| Formula | Space group | System | Method | Remark | Result |
|---|---|---|---|---|---|
| Au6Zn8Sn | R-3, no. 148 | Ga_Zn center (6-fold site), 1/16 substitution | BEEF-vdW | doubtful: it includes the strain energy of another functional's geometry | substitution energy 0.0 eV |
| ZrTi2Sn2S10 | P3m1 | - | HSE06+D3(BJ) | - | calculated widest gap near the Fermi level 1.228 eV; calculated gap between filled and empty levels 1.228 eV |
| Nb2Mo3 | C2/m, no. 12 | - | PBEsol | - | lowest optical phonon at the zone centre (negative if imaginary) 157.7 cm⁻¹ |
| Ti6Cu4In5Pb | Amm2, no. 38 | - | PBEsol | - | density of states within about 0.4 eV of the Fermi level 0.774 states/eV per atom |
| TaNbMo2 | P4/mmm, no. 123 | W_Mo center, dopant: W, 6.25% | HSE06 | - | density of states within about 0.4 eV of the Fermi level 0.591 states/eV per atom |
| KMgSbBr2Cl4 | C2 | - | HSE06 | - | shear modulus (Hill average) 5.60 GPa; Young's modulus (Hill average) 14.92 GPa; energy of mixing from KMgSbCl6 and KMgSbBr6 in the P312 structure -0.080 meV/atom; Poisson's ratio (Hill average) 0.333; longitudinal speed of sound in a polycrystal 2.822 km/s; transverse speed of sound in a polycrystal 1.411 km/s |
| CuBS2 | I-42d | Re substituting for Cu, 1 in 8 | r²SCAN+D3(BJ) | - | substitution energy 4.0 eV |
| (100)-oriented Pb3O4 surface | Pbam, no. 55 | 6.8 Å thick | HISS | - | electron affinity 4.0 eV |